First-principles data

dissociation of adsorbed SiF$_2$CH$_3$ into adsorbed SiFCH$_3$ and adsorbed F on the Si-terminated (021) surface of ZrSi$_2$ (c < a < b setting) by RPBE//rev-vdW-DF2 → activation energy from the adsorbed reactant 1.27 eV
inward migration of atomic boron at the (110) surface of tungsten, 1.8 B atoms/nm², from its most stable site up to 2.15 Å deep to that 2.15 to 4.3 Å deep by BEEF-vdW on rescaled rev-vdW-DF2 geometries (remark: not checked against measurements) → overall electronic energy barrier (w/o ZPVE) 2.61 eV
diamond-cubic Ge [Fd-3m], In on Ge's site next to Si on Ge's site, at the measured lattice, charge -1, atom: Ge with 3 Ge at 2.43 Å and 1 In at 2.56 Å, 2.6 Å from the defect by PBEsol ΔSCF on r²SCAN geometries (remark: such values missed their lab check; one k-point can split like atoms by about 0.3 eV; less sure, as charge may have moved towards the hole) → Ge 2p core-level shift relative to the perfect crystal -0.55 eV
a-In–Ga–Zn–O with cation ratio In:Ga:Zn = 1:3:6, Zn atom (bonded to 4 O; 2.65 Å from the defect) at an O vacancy (charge 0; the missing O was bonded to 1 Ga and 3 Zn; nearest metals Zn at 1.5 Å, Ga at 1.6 Å, Zn at 2.0 Å, Zn at 2.7 Å and Zn at 3.5 Å) by HSE06 on r²SCAN geometries (remark: such values missed their lab check; a learned potential made the glass; the sign means little, as η is near 1) → ⁶⁷Zn C_Q 30.1 MHz
Si–Si bond breaking by HF attack on Si(OH)$_3$-SiH(SiH$_3$)$_2$ in water (cluster model for Si), 3 further explicit waters, etchant at 1 mol/L, associative path by r²SCAN-D4/SMD//B3LYP-D4 (remark: this method missed its lab check) → reactant-complex free energy at 25 °C, referenced to the free reactants 14.5 kJ/mol, free energy of the Si–F bond-forming transition state TS1 relative to the isolated reactants at 25 °C 46.9 kJ/mol, Gibbs free energy of the first intermediate (adduct) relative to the separated reactants at 25 °C 27.7 kJ/mol, free energy of the Si–Si cleavage transition state TS2 at 25 °C relative to the reactants at infinite separation 57.3 kJ/mol, Gibbs free energy change at 25 °C from the separated reactants to the second intermediate, with the bond broken and a new group bonded to the central atom 28.0 kJ/mol, free energy of the product complex with respect to the isolated reactants at 25 °C -98.7 kJ/mol
clean GaAs(110), reaction H2O(g) → OH* + H* (dissociative adsorption; OH goes to the Ga atom and H to the As atom) at two bonded surface atoms (bare Ga and bare As), 1.35 nm² cell by RPBE//r²SCAN+rVV10 (remark: r2SCAN+rVV10 missed its lab check on barriers) → activation barrier relative to the adsorbed state 1.43 eV, E$_{TS}$ relative to separated reactants 1.02 eV, activation energy of the reverse reaction 0.55 eV
Sc/V co-substituted Pca2₁ HfO$_2$ (Sc on 6.25% of cation sites, V on 6.25% of cation sites), stress-free, one quasi-random Hf28Sc2V2O64 cell, uniform polarization reversal with oxygen crossing the cation planes, through Pbcm by DFT (LDA) (remark: not checked against measurements) → ferroelectric switching barrier 128.7 meV per formula unit, reaction energy of polarization switching, E$_{final}$ − E$_{initial}$, without dopant rearrangement 8.1 meV per formula unit, c-axis spontaneous polarization, half the polarization change on switching 73.3 μC/cm2
amorphous In-Zn oxide (In:Zn = 1:5), Zn atom (bonded to 4 O; 3.08 Å from the defect) at interstitial H (charge -1; as H on metal; nearest metals Zn at 1.7 Å, Zn at 1.7 Å, Zn at 1.9 Å, Zn at 3.1 Å and Zn at 3.2 Å) by DFT (r2SCAN) (remark: such values missed their lab check; a learned potential made the glass; usually not the lowest form at this charge; the sign means little, as η is near 1) → ⁶⁷Zn C_Q 13.5 MHz, η$_Q$ 0.92
Si0.5Ge0.5(100)-(2×1), with one F on each dimer atom, etch step (*Ge)GeF3 + F(g) → *Ge• + GeF4(g) (F• breaking the last Ge-Ge back bond; once the site has reacted with 2 F2), 1.22 nm² cell by HSE06-D3(BJ)//r²SCAN+rVV10 with a ωB97M-V cluster correction (remark: not checked against measurements; one random arrangement of the alloy; other bonds change too) → net reaction energy including product desorption, relative to the separated reactants -2.70 eV, reaction energy from the separated reactants to the adsorbed products, before desorption -3.24 eV, desorption energy (E$_{des}$) of the gas-phase product 0.55 eV
Pt at an Mo site in a-MoN, mean over sites by PBEsol on r²SCAN geometries (remark: not checked against measurements; a learned potential made the glass; only 1 site gave a value; sites were chosen for an easy hop of the host's atom) → energy gained on bringing a Mo vacancy from far away to a neighbouring site 1.02 eV, vacancy-hop activation energy relative to Mo self-diffusion (migration barrier difference minus binding energy) -1.56 eV
CHCCCO(a) → CHCC(a) + CO(a) on the iridium (100) surface by r²SCAN+rVV10//rev-vdW-DF2 (remark: the same calculation in rev-vdW-DF2 missed its lab check) → activation energy from the adsorbed reactant 0.45 eV
orthorhombic IrSi [Pnma], free-standing 1.05 nm diameter [010] nanowire, 20 atoms per repeat, as Ir10Si10 by RPBE on rescaled r²SCAN geometries (remark: this method missed its lab check on elements' work functions) → work function Φ 4.56 eV
H interstitial in amorphous In-W-O (In:W = 14:1), 156-atom sample no. 5 by DD-PBE0 (remark: a learned potential made the glass; not checked against measurements) → energy below the CB edge at which the formation energies of the most stable +1 site and the most stable -1 site cross (hydride only for charge -1) -1.00 eV, depth of the thermodynamic transition level ε(+1/-1) below the CBM, using the most stable site for each charge -0.59 eV
Si$_3$H$_8$ adsorbed at Co/Si-terminated CoSi(100) with 0.6 nm⁻² of pre-adsorbed iPr-dad, 1.56 nm² cell, iPr-dad: 1,4-diisopropyl-1,4-diazabutadiene by rev-vdW-DF2 (remark: this method missed its lab check on clean surfaces; an adsorbate has partly split; an adsorbed state may be short-lived; it may split as it lands) → E$_{ad}$ (negative = bound) -3.52 eV
hexagonal NbN [P$\bar{6}$m2], lanthanum at the niobium position (LaNb) by PBEsol on r²SCAN geometries (remark: not checked against measurements) → solution energy of La relative to bulk La and bulk Nb 3.87 eV
amorphous Ga-Zn oxide (Ga:Zn = 5:1), O atom (neighbours Ga at 1.83 Å (which has 4 O), Ga at 1.89 Å (5 O), Ga at 1.93 Å (3 O); 3.0 Å from the defect) at an O vacancy (charge 0; the missing O was bonded to 3 Ga; nearest metals Ga at 1.5 Å, Ga at 1.6 Å, Ga at 2.3 Å, Ga at 3.4 Å and Ga at 3.4 Å) by HSE06 ΔSCF on r²SCAN geometries (remark: not checked against measurements; a learned potential made the glass) → ΔBE(O 1s) relative to the O mean in the defect-free film -0.15 eV
a-In–Ga–Zn–O with cation ratio In:Ga:Zn = 5:1:3, Zn atom (bonded to 4 O; 3.48 Å from the defect) at interstitial H (charge -1; as a hydroxyl; nearest metals In at 2.5 Å, In at 2.5 Å, Zn at 2.5 Å, In at 2.6 Å and In at 2.7 Å) by DFT (r2SCAN) (remark: not checked against measurements; a learned potential made the glass; it may ionize in a larger cell; metals trap two of the electrons, and in HSE06 such forms are almost never as stable as charge +1; includes a lasting rearrangement of the glass; without the cell's charged background, about 0.2 eV higher per unit of positive charge; with the core hole its sign may differ) → initial-state ΔBE(Zn 1s) vs. the Zn mean in the defect-free film -0.07 eV, initial-state Zn 1s core-level binding energy shift relative to the same atom in the defect-free structure -0.49 eV
Si2N2O [Cmc21], Sc on Si's site, in its lowest form at each charge by DFT (r2SCAN) (remark: one charge would lose its carrier to a band; not checked against measurements) → ε(0/+) − E$_v$ -0.23 eV, pressure coefficient of the energy separation from the VBM up to the (+1/0) level 10 meV/GPa, pressure coefficient of the (+1/0) transition level relative to the conduction band, as depth below the CBM 57 meV/GPa
InGaZnO$_4$ in the R3m structure with 11.1% Lu occupancy of the Ga positions (dopant density 1.4×10²¹ cm⁻³), crystal with Ga and Zn in separate layers, periodic array of neutral dopants, at the undoped r2SCAN lattice, no spin-orbit coupling by DFT (r2SCAN) (remark: not checked against measurements) → doping-induced valence band edge shift (aligned at the host cores) 0.011 eV, unfolded spectral weight of the valence band maximum 98 %, lutetium character of the valence band edge 0.3 %, shift of the conduction band minimum on doping, referenced to the host atomic cores 0.114 eV, spectral weight retained by the conduction band edge 96 %, Lu-projected weight of the conduction-band edge 1.5 %
monoclinic HfO2 [P21/c], Ca on Hf's site next to N on O's site, charge -2, spin 1/2, on the O site with 4 Hf at a mean 2.20 Å, about C1 symmetry, nucleus: N with 3 Hf at 2.14 to 2.19 Å and 1 Ca at 2.48 Å, part of the defect and with the most spin by PBEsol on HSE06 geometries → ¹⁴N isotropic hyperfine coupling constant 14.5 MHz, dipolar hyperfine coupling T of ¹⁴N (A∥ = A$_{iso}$ + 2T) 33.0 MHz, ¹⁴N quadrupole coupling constant e²qQ/h 5.45 MHz, spin density integrated over the atom's Voronoi cell 0.745 electrons
clean rhodium (111) surface, ordered monolayer of the thiol C11H24S (R-SH → RS* + ½ H2, R = undecyl), 4.6 molecules per nm², 2 per cell by rev-vdW-DF2 (remark: this kind of calculation missed its lab check; such tilts were far too large) → mean tilt angle θ of the tails relative to the surface normal 37 degrees
m-ZrO$_2$, ruthenium at the zirconium position (RuZr), charge -1, spin 1/2, about C1 symmetry, nucleus: O with 1 Ru at 1.99 Å and 2 Zr at 2.02 to 2.14 Å, 1.99 Å from the atom with the most spin by PBEsol on HSE06 geometries → isotropic hyperfine interaction with the oxygen-17 nucleus -1.36 MHz, ¹⁷O anisotropic HFCC A$_{aniso}$ (A∥ = A$_{iso}$ + 2A_aniso) -7.02 MHz, ¹⁷O quadrupolar coupling constant C$_Q$ -3.22 MHz, spin density integrated over the atom's Voronoi cell 0.045 electrons
near-interface hydrogen interstitial in SiO$_2$/4H-SiC(11$\bar{2}$0), 1.5 Å into the 4H-SiC from interface 1, bonded to 1 C + 1 Si at charge +1, bonded to 2 Si at charge -1, Fermi level at the VBM of 4H-SiC, against H2 molecules by DFT (r2SCAN) (remark: one site in one model; not checked against measurements) → defect formation energy in charge state +1 0.48 eV, defect formation energy in charge state 0 2.15 eV, defect formation energy in charge state -1 3.65 eV
a-In–Ga–Zn–O with cation ratio In:Ga:Zn = 1:4:1, Zn atom (bonded to 4 O; 3.80 Å from the defect) at an O vacancy holding two H (charge +2; as one H on metal and a hydroxyl; the missing O was bonded to 3 Ga; nearest metals Ga at 1.5 Å, Zn at 2.9 Å, Ga at 3.0 Å, Ga at 3.0 Å and Ga at 3.0 Å) by DFT (r2SCAN) (remark: such values missed their lab check; a learned potential made the glass; includes a lasting rearrangement of the glass) → ⁶⁷Zn C_Q -20.9 MHz, η$_Q$ 0.15